Computed values

Task: estimate the r²SCAN+rVV10 result for wurtzite ZnO with Be on 8.33% of the cation sites ((0001) film at -3% biaxial strain, one quasi-random Zn44Be4O48 cell) (remark: not checked against measurements).
Answer: ε<sub>⊥</sub>^S (static, E ⊥ c) 8.24 and ε<sub>33</sub>^S (static) 8.87

Q: What does PBEsol give for Ta_Al substitution at the Σ5 (210)[001] STGB in Cu3Au-type Al<sub>3</sub>Sc (0.89 solute atoms per nm²) (remark: not checked against measurements)?
A: The segregation energy relative to the equivalent site in bulk Al<sub>3</sub>Sc (negative if bound), most stable site is -0.68 eV.

Q: What does HSE06 on r²SCAN geometries give for Si3Ge (P-4m2) with Bi on 2.08% of the Si sites (7.5×10²⁰ cm⁻³) (ordered alloy, periodic array of neutral dopants, site beside 2 Si and 2 Ge, at the undoped r2SCAN lattice, site symmetry mm2, no spin-orbit coupling) (remark: not checked against measurements)?
A: The calculated undoped host band gap is 0.908 eV.

Task: estimate the rev-vdW-DF2 result for the reaction CHNH* → CNH* + H* on Mo(321) (remark: this method missed its lab check).
Answer: transition-state energy relative to the adsorbed reactant 0.54 eV

Task: estimate the B3LYP-D4/C-PCM with no outer waters result for aqueous [Ru(C3H5NO2S)(H2O)3]⁺ (octahedral, doublet, ligand bound by 1 amine N, 1 carboxyl O and 1 thiol S; ligand, in any protonation state: L-cysteinate).
Answer: O–H bond length for the most positively charged H 0.972 Å, zero-point vibrational energy 438.4 kJ/mol and coordination number of Ru 6

Q: What does B2GP-PLYP-D3(BJ)//ωB97X-D3(BJ) give for gaseous BO2 (name: boron dioxide) (remark: not checked against measurements)?
A: The VIE is 13.17 eV, the adiabatic ionization energy (AIE) is 13.11 eV, the vertical EA is 4.55 eV and the vertical photodetachment energy of the anion is 4.56 eV.

Task: estimate the HSE06 on r²SCAN geometries result for an O atom (neighbours Ga at 1.83 Å (which has 3 O), Ga at 1.86 Å (4 O), Zn at 2.18 Å (4 O); 2.8 Å from the defect) at an O vacancy (charge +1; the missing O was bonded to 1 Ga and 2 Zn; nearest metals Zn at 1.7 Å, Ga at 1.9 Å, Zn at 2.1 Å, Ga at 3.1 Å and Ga at 3.4 Å) in amorphous Ga-Zn-O with Ga:Zn = 1:1 (remark: not checked against measurements; a learned potential made the glass; this form is never the stable one in HSE06).
Answer: oxygen-17 isotropic hyperfine coupling (HFC) -34.8 MHz, ¹⁷O hyperfine principal value (smallest in magnitude) -19.0 MHz, intermediate-magnitude ¹⁷O A-tensor principal component -19.6 MHz and oxygen-17 principal hyperfine parameter A of largest magnitude -65.6 MHz

Task: estimate the CCSD(T)//ωB97X-D3(BJ) result for the gas-phase ion-pair formation e⁻ + MoMeCl3 → MoMeCl2⁺ + Cl⁻ + e⁻ (remark: not checked against measurements).
Answer: thermodynamic threshold energy at 0 K 8.58 eV